Relaxed structures from a DFT study of a Si vacancy near the interface of SiO2 on relaxed Si0.75Ge0.25(001)

They can include metastable forms and reference structures, such as a clean host or a free molecule. Learned potentials proposed many of the starting structures, and made any amorphous part.

A periodic cell (Ge48H8O144Si223, charge +1, net moment 1 μB), relaxed in HSE06:
423
Lattice="10.9898 10.9898 0 -10.9898 10.9898 0 0.0872 0.6446 30.3031" pbc="T T T"
H -8.264 8.339 0.056
H 2.724 8.332 0.055
O -0.39 5.283 0.171
O -0.378 16.27 0.156
O -0.083 0.361 0.332
O -0.078 11.339 0.336
O -5.695 9.108 0.438
O 5.303 9.115 0.441
O -7.471 10.927 0.413
O 3.525 10.932 0.413
Ge -4.387 12.185 0.543
Ge 1.71 7.308 0.552
Ge 6.61 12.189 0.559
Ge 1.715 18.302 0.553
Si 4.682 4.706 0.718
Si 4.684 15.698 0.723
Si -4.421 17.245 0.746
Si 0.954 1.524 0.829
Si -4.419 6.253 0.752
Si -1.128 10.175 0.806
Si 9.861 10.183 0.8
Si 0.958 12.507 0.822
Si -1.496 4.364 0.918
Si -1.488 15.358 0.904
Si -5.223 8.222 1.738
Si 5.771 8.225 1.738
Si -8.261 11.381 1.806
Si 2.736 11.383 1.808
Si 2.861 5.69 1.897
Si 0.102 8.482 1.943
Si -5.406 13.887 1.936
Si 5.588 13.894 1.949
Si 2.867 16.686 1.901
Si 0.104 19.481 1.939
Si -2.792 11.193 2.057
Si 8.205 11.19 2.072
Si -0.162 2.96 2.193
Si -0.155 13.956 2.176
Si -2.792 5.649 2.29
Si -2.784 16.647 2.276
Si -6.793 7.107 3.242
Si 4.189 7.112 3.226
Si -9.456 9.82 3.246
Si 1.538 9.817 3.234
Si 1.437 4.328 3.275
Si -1.314 7.142 3.334
Si -4.044 9.656 3.275
Si 6.945 9.656 3.289
Si -6.857 12.6 3.264
Si 4.138 12.602 3.272
Si 1.446 15.314 3.268
Si -1.31 18.137 3.329
Si -1.466 1.553 3.496
Si -1.464 12.546 3.467
Si -4.07 15.137 3.458
Si 6.912 15.142 3.489
Ge -5.497 11.095 4.589
Ge 5.504 11.108 4.605
Si 2.785 2.954 4.664
Ge 5.492 5.648 4.658
Ge -5.502 5.659 4.698
Ge 0.044 5.689 4.676
Si -2.663 8.443 4.734
Si 8.345 8.447 4.742
Si -8.14 8.457 4.656
Si 2.852 8.457 4.651
Ge -10.923 11.124 4.682
Ge 0.066 11.13 4.652
Si 2.8 13.961 4.669
Ge 0.056 16.685 4.663
Si -2.722 2.905 4.897
Si -2.721 13.894 4.87
Ge 1.438 1.575 6.093
Si -1.315 4.316 6.131
Si 4.107 4.32 6.073
Ge -4.053 7.049 6.099
Ge 6.912 7.039 6.071
Ge 1.45 7.098 6.066
Si -6.831 9.788 6.08
Si -1.299 9.784 6.093
Si 4.157 9.789 6.073
Ge -4.115 12.457 6.106
Ge 6.863 12.474 6.145
Ge 1.438 12.558 6.06
Si -1.3 15.29 6.098
Si 4.114 15.291 6.114
Ge 1.454 18.079 6.073
Si -1.307 20.77 6.136
Si 5.536 8.445 7.447
Si -5.526 13.875 7.42
Si 0.046 2.946 7.476
Si -2.683 5.667 7.491
Si 2.784 5.672 7.467
Si 0.043 8.438 7.48
Si -5.46 8.455 7.459
Si -2.673 11.129 7.464
Si 8.313 11.138 7.493
Si -8.168 11.152 7.47
Si 2.812 11.161 7.454
Si 0.049 13.928 7.458
Si 5.492 13.92 7.474
Si -2.638 16.655 7.462
Si 2.774 16.666 7.485
Si 0.052 19.407 7.5
Si -4.236 15.411 8.62
Si -1.331 1.57 8.816
Si 1.428 4.294 8.818
Si -6.837 7.075 8.797
Si -1.345 7.073 8.826
Si 4.14 7.085 8.775
Si -9.538 9.78 8.829
Si -4.046 9.797 8.812
Si 1.443 9.794 8.808
Si 6.927 9.775 8.814
Si -1.327 12.544 8.759
Si -6.842 12.564 8.844
Si 4.132 12.559 8.827
Si 1.407 15.265 8.824
Si 6.928 15.259 8.808
Si -1.349 18.039 8.853
Si -2.678 2.932 10.183
Ge 0.017 5.651 10.186
Si -8.165 8.43 10.194
Si -2.708 8.448 10.181
Si 2.809 8.435 10.198
Ge 0.037 11.188 10.194
Ge 5.54 11.171 10.188
Ge -5.287 11.323 10.198
Si -8.188 13.947 10.189
Si 2.794 13.936 10.19
Ge -0.125 16.478 10.212
Ge -5.482 16.665 10.202
Ge 5.52 16.655 10.164
Si -2.718 19.425 10.185
Ge 0.054 22.158 10.197
Si -1.357 9.797 11.547
Si -1.358 20.77 11.547
Si -1.348 4.273 11.592
Ge 1.432 7.034 11.584
Ge -4.079 7.07 11.581
Si -6.749 9.85 11.552
Si 4.169 9.789 11.573
Ge -9.537 12.592 11.618
Ge 1.439 12.593 11.624
Ge 6.949 12.576 11.612
Ge -3.736 12.904 11.578
Si -1.592 15.021 11.631
Si -6.849 15.283 11.588
Si 4.147 15.285 11.566
Ge 1.383 17.956 11.57
Ge -4.073 18.06 11.607
Si -2.708 5.655 12.931
Si -0.019 8.41 12.886
Si -8.103 11.183 12.928
Si -2.616 11.215 12.945
Si 2.856 11.176 12.945
Si -0.022 19.374 12.874
Si 0.042 2.975 13.001
Si 2.785 5.62 12.986
Si -5.481 8.447 12.959
Si 5.489 8.43 12.98
Si 8.335 11.151 12.96
Si 0.007 13.934 13.017
Si -5.386 14.049 12.954
Si 5.546 14.002 12.951
Si -2.741 16.602 12.954
Si 2.781 16.59 12.973
Si 1.379 9.786 14.137
Si 1.398 20.763 14.107
Si -4.009 9.782 14.236
Si -1.336 6.991 14.267
Si 4.068 7.063 14.314
Si 6.976 9.736 14.271
Si -6.694 12.589 14.258
Si 4.253 12.587 14.284
Si 9.659 12.584 14.314
Si 6.878 15.395 14.344
Si -1.33 17.953 14.261
Si 4.073 18.056 14.282
Si 1.444 4.274 14.416
Si -1.314 12.569 14.377
Si 1.429 15.264 14.412
Si -4.139 15.427 14.417
Si -2.651 8.4 15.609
Si 2.63 8.431 15.568
Ge -5.292 11.183 15.636
Ge 5.684 11.171 15.638
Si -2.704 14.014 15.644
Si 8.287 14.007 15.619
Si -2.651 19.35 15.623
Si 2.642 19.416 15.552
Ge 0.099 22.128 15.591
Ge 0.098 11.126 15.651
Si -8.128 13.83 15.702
Si 2.824 13.814 15.725
Ge 0.053 5.724 15.795
Ge 5.444 5.849 15.822
Ge 0.054 16.708 15.801
Ge 5.461 16.813 15.764
Ge -7.227 10.158 16.671
Ge 3.76 10.151 16.696
Si -0.879 9.334 16.843
Si -8.954 11.827 16.795
Si 2.031 11.814 16.837
Si -0.869 20.338 16.81
Si 0.861 7.692 16.965
Si -3.881 12.576 17.011
Si 7.107 12.575 16.992
Si 0.867 18.692 16.951
Si -4.103 7.268 17.105
Si 6.897 7.262 17.144
Si -6.797 15.236 17.079
Si 4.191 15.235 17.054
Ge -1.238 4.134 17.165
Ge -1.233 15.124 17.186
H -0.228 3.07 17.613
H -0.224 14.059 17.628
O -2.65 11.961 17.93
O 8.34 11.975 17.919
O -3.434 6.135 18.051
H 3.959 9.746 18.146
H -7.036 9.769 18.127
O -3.443 17.109 18.09
O 3.241 5.052 18.183
O -4.672 8.399 18.158
O 6.343 8.406 18.187
Si 5.454 13.623 18.242
O 3.266 16.058 18.171
Si -5.532 13.625 18.262
O -1.285 9.764 18.384
O -1.274 20.774 18.351
O -9.149 11.692 18.453
O 1.848 11.671 18.496
O 1.094 7.581 18.611
O -6.668 12.505 18.647
O 4.328 12.5 18.648
O 1.086 18.587 18.599
Si -2.266 5.421 18.904
Si -2.26 16.404 18.929
Si -2.166 10.93 19.075
Si 8.839 10.945 19.057
O 0.847 5.104 19.323
O 0.864 16.107 19.295
O 2.219 2.957 19.412
Si 2.341 4.531 19.426
O -1.248 6.576 19.435
Si -8.103 12.499 19.393
Si 2.899 12.507 19.405
O 2.228 13.954 19.37
Si 2.355 15.528 19.404
O -1.242 17.564 19.448
Si -4.541 9.05 19.637
O 6.056 14.143 19.649
Si 0.35 6.604 19.667
Si 6.472 9.068 19.66
O -3.523 10.296 19.68
O 7.492 10.31 19.684
O -4.925 14.13 19.672
Si 0.359 17.6 19.657
O -5.997 9.568 20.15
O -2.946 4.735 20.209
O 5.015 9.587 20.166
O -1.279 11.681 20.215
O 9.734 11.692 20.194
O -2.934 15.714 20.235
O -4.016 7.97 20.736
Si -4.38 15.19 20.741
Si 6.604 15.195 20.723
O 2.959 4.938 20.849
O 6.995 7.998 20.77
O 2.961 15.909 20.838
O 5.522 16.385 20.849
O 3.807 7.39 20.893
O -7.844 12.028 20.9
O 3.158 12.071 20.923
O -5.463 16.381 20.855
O 3.785 18.366 20.881
O 0.733 6.928 21.193
O 0.753 17.912 21.184
Si 4.107 5.894 21.418
Si -6.798 8.856 21.374
Si 4.204 8.874 21.384
Si 4.098 16.876 21.411
Si -0.706 11.315 21.689
Si 10.28 11.317 21.678
O -8.11 9.655 21.842
O 2.886 9.676 21.828
O -0.998 9.744 21.885
O -10.115 11.48 21.934
O 0.88 11.501 21.927
O -1.035 20.742 21.867
Si -8.536 11.202 22.097
Si 2.459 11.22 22.099
O -4.215 14.423 22.139
O 6.77 14.423 22.119
Si -4.254 8.025 22.343
Si 6.738 8.044 22.374
O -5.72 8.686 22.591
O 5.273 8.712 22.61
Si 0.44 17.653 22.744
Si 0.435 6.662 22.755
O -1.501 12.148 22.813
O 9.487 12.162 22.795
O -4.132 6.541 22.936
O 4.033 5.846 23.024
O 4.025 16.832 23.017
O -4.147 17.541 22.951
O -0.06 5.172 23.143
O -3.157 8.927 23.082
O 7.837 8.929 23.135
O -0.058 16.166 23.138
O -0.86 18.507 23.118
O -0.858 7.517 23.152
Si -1.554 8.945 23.159
Si -1.547 19.939 23.157
O 1.756 7.003 23.63
O -7.987 11.61 23.557
O 3 11.605 23.568
Si 6.37 14.071 23.639
O 1.754 17.997 23.629
O -5.964 13.209 23.749
O 5.027 13.202 23.735
Si -4.615 14.069 23.658
Si -1.897 12.842 24.214
Si 9.09 12.842 24.202
Si 3.093 17.322 24.247
Si 3.095 6.331 24.251
O -3.468 13.136 24.269
O 7.523 13.148 24.253
O -1.065 3.198 24.369
Si -0.951 4.785 24.443
Si -3.947 5.87 24.396
O -1.078 14.199 24.356
Si -0.951 15.784 24.437
Si -3.946 16.867 24.407
O -2.39 5.506 24.546
O -4.755 15.466 24.471
O 6.221 15.466 24.454
O -2.385 16.517 24.545
O -1.102 20.564 24.54
O -1.173 9.58 24.555
Si -7.043 12.386 24.617
Si 3.953 12.386 24.617
O 2.765 5.046 25.152
O 3.892 7.401 25.161
O 2.765 16.038 25.151
O 3.895 18.389 25.156
O -7.949 13.453 25.412
O 3.05 13.456 25.409
O -4.504 6.931 25.494
O -1.567 11.944 25.505
O 9.397 11.924 25.485
O -4.506 17.924 25.508
O -6.351 11.427 25.736
O 4.649 11.431 25.738
O -0.173 5.183 25.795
Si -0.934 10.507 25.809
O -0.171 16.174 25.79
Si -0.921 21.498 25.8
O 0.665 10.612 26.007
O 0.671 21.648 26.017
Si 3.152 3.872 26.173
Si -5.858 7.519 26.199
Si 5.127 7.522 26.206
Si 3.153 14.864 26.172
O -5.758 9.061 26.678
O 5.226 9.064 26.687
O -6.394 15.071 26.866
O 4.593 15.074 26.871
Si -6.5 10.459 27.039
Si 4.492 10.467 27.043
O -1.601 9.857 27.133
O -1.589 20.836 27.119
O -8.079 10.231 27.301
O 2.911 10.251 27.302
O 2.154 3.87 27.416
Si -0.428 5.101 27.376
Si -9.551 10.842 27.422
Si 1.428 10.836 27.41
O 2.147 14.855 27.409
Si -0.427 16.104 27.371
O 4.872 6.613 27.52
O 4.881 17.603 27.515
O -1.919 5.619 27.739
O -1.918 16.625 27.732
O -9.607 12.397 27.792
O 1.338 12.396 27.753
O -0.28 3.575 27.946
O -0.286 14.582 27.951
Si -5.858 16.078 28.005
Si 5.132 16.08 28.009
O 0.656 6.102 28.063
O -4.296 15.698 28.148
O 0.658 17.11 28.05
Si 1.166 13.909 28.239
O 6.692 15.692 28.158
Si 1.178 2.923 28.253
O -5.934 11.076 28.448
O 0.621 10.003 28.538
O 5.061 11.082 28.451
O 0.621 20.995 28.538
Si -0.937 9.528 28.564
Si -0.937 20.522 28.56
Si -3.047 5.417 28.869
O -0.902 7.974 28.943
Si -3.048 16.416 28.86
O -0.903 18.971 28.952
Si 0.292 6.961 29.387
Si 0.299 17.96 29.381
O -3.607 6.798 29.549
O -6.564 15.924 29.456
O 4.423 15.931 29.459
O -3.613 17.795 29.541
H -3.582 13.376 29.621
H 7.426 13.368 29.639
O -1.747 10.3 29.724
O 9.241 10.312 29.715
O 1.537 3.003 29.82
O 1.543 13.967 29.803
O -2.432 4.469 30.049
O -2.432 15.468 30.04
Si -5.923 11.202 30.085
Si 5.075 11.21 30.089

A periodic cell (Ge48H8O144Si223), relaxed in HSE06:
423
Lattice="10.9898 10.9898 0 -10.9898 10.9898 0 0.0872 0.6446 30.3031" pbc="T T T"
H -8.267 8.341 0.044
H 2.715 8.336 0.063
O -0.378 16.265 0.143
O -0.4 5.292 0.177
O -0.11 0.388 0.316
O -0.078 11.335 0.333
O -5.706 9.108 0.437
O 5.302 9.115 0.442
O -7.483 10.93 0.401
O 3.521 10.933 0.424
Ge -4.393 12.189 0.542
Ge 1.704 7.311 0.565
Ge 6.6 12.197 0.575
Ge 1.714 18.309 0.554
Si 4.678 4.712 0.719
Si 4.688 15.699 0.727
Si -4.426 17.25 0.745
Si 0.939 1.535 0.828
Si -4.419 6.253 0.756
Si -1.131 10.177 0.812
Si 9.85 10.198 0.794
Si 0.956 12.503 0.824
Si -1.498 4.371 0.933
Si -1.49 15.362 0.901
Si -5.225 8.22 1.734
Si 5.765 8.228 1.746
Si -8.276 11.387 1.794
Si 2.73 11.383 1.82
Si 2.859 5.694 1.906
Si -5.412 13.893 1.934
Si 2.871 16.69 1.895
Si 0.098 19.499 1.927
Si 0.095 8.485 1.955
Si 5.575 13.897 1.969
Si -2.797 11.197 2.054
Si 8.197 11.194 2.081
Si -0.162 2.969 2.208
Si -0.157 13.958 2.168
Si -2.797 5.657 2.305
Si -2.785 16.654 2.267
Si -6.794 7.109 3.243
Si 4.188 7.116 3.234
Si -9.462 9.829 3.244
Si 1.534 9.818 3.245
Si -6.875 12.606 3.248
Si 1.44 4.333 3.293
Si -4.048 9.652 3.262
Si 6.938 9.66 3.299
Si 4.123 12.603 3.293
Si 1.449 15.319 3.253
Si -1.318 18.159 3.311
Si -1.318 7.15 3.356
Si -1.467 1.556 3.506
Si -1.47 12.554 3.462
Si -4.072 15.145 3.452
Si 6.907 15.147 3.504
Ge -5.522 11.082 4.545
Ge 0.057 11.137 4.649
Ge 5.493 11.106 4.623
Ge 0.064 16.709 4.618
Si 2.797 2.963 4.677
Ge -5.509 5.665 4.711
Ge 0.049 5.7 4.697
Ge 5.495 5.656 4.659
Si 8.334 8.443 4.748
Si -8.145 8.46 4.653
Si -2.672 8.462 4.749
Si 2.848 8.46 4.661
Ge -10.922 11.127 4.695
Si 2.776 13.967 4.683
Si -2.724 2.908 4.908
Si -2.725 13.899 4.863
Ge -4.162 12.444 6.047
Si -1.291 15.339 6.042
Ge 1.447 1.578 6.1
Si -1.314 4.32 6.144
Si 4.137 4.309 6.086
Ge -4.059 7.059 6.111
Ge 1.459 7.107 6.093
Si -6.835 9.793 6.071
Si -1.309 9.814 6.108
Si 4.146 9.784 6.096
Ge 1.403 12.567 6.077
Si 4.101 15.295 6.124
Ge -4.061 18.013 6.082
Ge 1.447 18.082 6.064
Si -1.309 20.763 6.139
Ge 6.86 12.474 6.156
Si 5.536 8.424 7.448
Si -2.71 11.18 7.438
Si -5.466 13.896 7.413
Si -0.005 13.965 7.432
Si -2.662 16.616 7.442
Si 0.054 2.948 7.484
Si -2.685 5.674 7.499
Si 2.81 5.671 7.469
Si -5.466 8.471 7.465
Si 0.033 8.461 7.486
Si 8.312 11.131 7.499
Si -8.152 11.157 7.479
Si 2.787 11.17 7.46
Si 5.483 13.921 7.481
Si 2.756 16.67 7.491
Si 0.046 19.394 7.507
Si -1.653 12.859 8.722
Si -3.785 14.961 8.702
Si -1.328 1.567 8.817
Si 1.448 4.294 8.82
Si 4.221 7.008 8.803
Si -6.846 7.082 8.796
Si -1.347 7.086 8.832
Si -9.534 9.776 8.824
Si -4.051 9.826 8.809
Si 6.927 9.758 8.814
Si 1.374 9.862 8.83
Si -6.801 12.577 8.826
Si 4.118 12.561 8.831
Si 1.375 15.266 8.82
Si 6.923 15.262 8.811
Si -1.363 18 8.835
Ge -0.137 11.356 10.142
Ge -5.296 16.477 10.107
Si -2.678 2.932 10.18
Ge 0.026 5.655 10.179
Si -8.169 8.43 10.205
Si 2.813 8.431 10.169
Si -2.716 8.469 10.178
Ge 5.535 11.163 10.18
Ge -5.262 11.354 10.224
Si -8.158 13.943 10.184
Si 2.77 13.941 10.186
Ge -0.164 16.449 10.232
Ge 5.511 16.661 10.162
Si -2.715 19.397 10.179
Ge 0.059 22.151 10.196
Si -1.376 9.84 11.538
Si -1.359 20.756 11.536
Si -1.343 4.275 11.583
Ge 1.445 7.04 11.575
Ge -4.083 7.079 11.575
Si 4.161 9.777 11.562
Si -6.74 9.859 11.554
Ge -9.523 12.591 11.605
Ge 1.392 12.608 11.611
Ge 6.945 12.571 11.602
Si -6.787 15.276 11.559
Si 4.133 15.287 11.56
Ge 1.365 17.94 11.568
Ge -4.071 17.997 11.576
Ge -3.698 12.913 11.676
Si -1.625 14.97 11.698
Si -2.707 5.658 12.918
Si -0.017 8.433 12.854
Si 5.495 8.399 12.944
Si 8.337 11.143 12.944
Si -8.102 11.183 12.932
Si 2.833 11.175 12.914
Si 5.54 14 12.936
Si -0.024 19.369 12.877
Si 0.05 2.971 12.986
Si 2.818 5.613 12.952
Si -5.483 8.449 12.966
Si -2.624 11.196 13.005
Si -5.393 14.041 12.993
Si -2.736 16.603 12.984
Si 2.773 16.588 12.979
Si 0.012 13.942 13.061
Si 1.374 9.789 14.132
Si 1.397 20.762 14.104
Si -1.33 7.003 14.242
Si 6.977 9.718 14.245
Si 4.075 7.057 14.302
Si -4.015 9.761 14.273
Si -6.698 12.58 14.28
Si 4.24 12.582 14.261
Si 9.662 12.58 14.298
Si 6.876 15.393 14.329
Si -1.325 17.951 14.276
Si 4.067 18.056 14.28
Si 1.463 4.272 14.389
Si -1.304 12.56 14.41
Si 1.438 15.263 14.438
Si -4.142 15.429 14.442
Si -2.643 8.38 15.622
Si 2.633 8.427 15.552
Ge 5.682 11.161 15.606
Si 8.288 14.003 15.601
Si -2.654 19.352 15.624
Si 2.637 19.415 15.555
Ge 0.095 22.127 15.587
Ge 0.107 11.117 15.67
Ge -5.302 11.17 15.661
Si -8.135 13.829 15.708
Si 2.833 13.804 15.731
Si -2.706 14.009 15.661
Ge 0.065 5.727 15.764
Ge 5.437 5.854 15.835
Ge 0.058 16.708 15.819
Ge 5.461 16.809 15.754
Ge 3.771 10.14 16.684
Ge -7.243 10.155 16.688
Si -0.871 9.322 16.85
Si -8.966 11.829 16.8
Si 2.045 11.8 16.846
Si -0.873 20.339 16.81
Si 0.87 7.683 16.957
Si -3.885 12.569 17.022
Si 7.108 12.565 16.971
Si 4.204 15.227 17.049
Si 0.864 18.694 16.956
Ge -1.236 4.141 17.138
Si -4.101 7.25 17.106
Si 6.897 7.267 17.149
Si -6.805 15.236 17.084
Ge -1.234 15.121 17.197
H -0.225 3.08 17.593
H -0.226 14.06 17.651
O -2.655 11.953 17.944
O 8.337 11.969 17.909
O -3.457 6.113 18.067
H 3.98 9.728 18.131
H -7.069 9.759 18.145
O -3.436 17.121 18.101
O 3.23 5.039 18.199
O -4.672 8.389 18.154
O 6.349 8.413 18.197
Si 5.468 13.619 18.233
O 3.28 16.05 18.171
Si -5.538 13.625 18.263
O -1.279 9.754 18.393
O -1.272 20.775 18.355
O -9.164 11.7 18.46
O 1.869 11.655 18.509
O 1.104 7.564 18.605
O 1.087 18.594 18.607
O -6.679 12.51 18.651
O 4.345 12.499 18.658
Si -2.264 5.412 18.894
Si -2.257 16.404 18.934
Si -2.164 10.919 19.079
Si 8.841 10.949 19.053
O 0.836 5.095 19.341
O 0.878 16.108 19.295
Si 2.332 4.526 19.443
O -1.252 6.579 19.416
Si -8.11 12.496 19.4
Si 2.913 12.504 19.408
O 2.232 13.947 19.366
Si 2.366 15.521 19.399
O 2.211 2.952 19.454
O -1.234 17.556 19.466
Si -4.541 9.038 19.632
O 6.082 14.14 19.637
Si 0.344 6.601 19.661
Si 6.478 9.075 19.666
O -3.519 10.279 19.687
O 7.497 10.318 19.694
O -4.934 14.129 19.677
Si 0.368 17.598 19.659
O -2.926 4.727 20.213
O -5.995 9.559 20.151
O 5.02 9.594 20.175
O -1.28 11.671 20.222
O 9.736 11.7 20.19
O -2.938 15.715 20.239
O -4.02 7.954 20.73
Si -4.385 15.191 20.74
Si 6.62 15.188 20.718
O 6.999 8.006 20.779
O 2.974 15.894 20.837
O 2.95 4.95 20.861
O 3.809 7.396 20.901
O -7.84 12.008 20.901
O 3.171 12.08 20.933
O -5.466 16.384 20.853
O 5.534 16.374 20.854
O 3.792 18.355 20.88
O 0.712 6.938 21.191
O 0.77 17.907 21.186
Si 4.107 5.899 21.421
Si -6.795 8.846 21.374
Si 4.209 8.88 21.389
Si 4.108 16.864 21.409
Si -0.697 11.311 21.693
Si 10.279 11.321 21.673
O 2.89 9.682 21.833
O -8.107 9.641 21.851
O -0.974 9.739 21.896
O -10.114 11.466 21.935
O 0.888 11.511 21.925
O -1.051 20.749 21.864
Si -8.534 11.189 22.098
Si 2.466 11.227 22.102
O -4.222 14.427 22.141
O 6.777 14.413 22.114
Si -4.25 8.018 22.336
Si 6.739 8.047 22.381
O -5.716 8.677 22.59
O 5.276 8.718 22.618
Si 0.449 17.655 22.744
Si 0.433 6.663 22.754
O -1.493 12.141 22.819
O 9.496 12.174 22.792
O -4.123 6.538 22.938
O 4.043 5.848 23.028
O 4.027 16.827 23.016
O -4.153 17.541 22.953
O -0.062 5.173 23.141
O -3.153 8.927 23.064
O -0.053 16.17 23.143
O -0.852 18.512 23.108
O -0.852 7.52 23.177
Si -1.552 8.947 23.164
O 7.839 8.923 23.152
Si -1.545 19.94 23.157
O 1.761 6.999 23.621
O -7.987 11.605 23.558
O 3.003 11.607 23.574
Si 6.377 14.07 23.636
O 1.76 17.999 23.634
O 5.042 13.188 23.736
Si -4.616 14.067 23.659
O -5.971 13.215 23.754
Si 3.097 6.33 24.25
Si -1.9 12.842 24.212
Si 9.104 12.847 24.204
Si 3.099 17.321 24.247
O -3.475 13.119 24.26
O 7.54 13.167 24.259
O -1.099 14.21 24.342
O -1.038 3.194 24.382
Si -0.944 4.784 24.447
Si -3.946 5.865 24.396
O 6.212 15.465 24.446
Si -0.954 15.791 24.438
Si -3.946 16.871 24.41
O -2.393 5.486 24.547
O -4.741 15.461 24.479
O -2.38 16.538 24.548
O -1.087 20.563 24.537
O -1.2 9.591 24.563
Si -7.047 12.384 24.62
Si 3.961 12.386 24.621
O 2.766 5.043 25.148
O 3.887 7.403 25.163
O 2.769 16.042 25.157
O 3.904 18.388 25.153
O -7.953 13.45 25.415
O 3.061 13.464 25.405
O -4.498 6.928 25.495
O 9.399 11.919 25.481
O -1.56 11.959 25.512
O -4.512 17.926 25.509
O -6.352 11.424 25.736
O 4.652 11.434 25.746
O -0.172 5.2 25.796
Si -0.94 10.514 25.815
O -0.172 16.166 25.793
Si -0.914 21.496 25.8
O 0.661 10.605 26.004
O 0.676 21.654 26.02
Si 3.151 3.871 26.174
Si -5.852 7.518 26.201
Si 5.121 7.524 26.209
Si 3.159 14.867 26.176
O -5.755 9.061 26.678
O 5.222 9.065 26.691
O -6.396 15.071 26.866
O 4.598 15.076 26.874
Si -6.499 10.458 27.042
O -1.607 9.868 27.139
Si 4.49 10.469 27.051
O -1.586 20.833 27.115
O -8.079 10.23 27.303
O 2.907 10.253 27.299
O 2.152 3.874 27.415
Si -0.427 5.105 27.378
Si -9.549 10.846 27.428
Si 1.424 10.837 27.407
O 2.151 14.854 27.409
Si -0.428 16.107 27.375
O 4.864 6.612 27.519
O 4.886 17.602 27.516
O -1.919 5.62 27.743
O 1.331 12.399 27.736
O -1.921 16.627 27.731
O -9.601 12.4 27.797
O -0.283 3.574 27.932
O -0.282 14.588 27.958
Si -5.862 16.078 28.007
Si 5.139 16.079 28.015
O 0.657 17.12 28.043
O 0.657 6.099 28.074
O -4.298 15.702 28.142
Si 1.168 13.908 28.24
O 6.699 15.692 28.16
Si 1.175 2.928 28.254
O -5.933 11.076 28.447
O 0.618 10.009 28.537
O 5.055 11.085 28.459
O 0.618 21.001 28.541
Si -0.939 9.532 28.568
Si -0.94 20.526 28.562
Si -3.043 5.417 28.878
O -0.9 7.975 28.933
Si -3.052 16.421 28.86
O -0.905 18.975 28.952
Si 0.291 6.965 29.394
Si 0.3 17.965 29.38
O -6.569 15.926 29.455
O 4.429 15.928 29.462
O -3.622 17.8 29.534
O -3.604 6.799 29.552
H -3.594 13.374 29.614
O -1.749 10.297 29.729
O 9.233 10.32 29.707
H 7.405 13.385 29.653
O 1.524 3.019 29.82
O 1.552 13.954 29.8
O -2.437 15.471 30.036
O -2.429 4.471 30.059
Si -5.929 11.205 30.088
Si 5.071 11.213 30.1
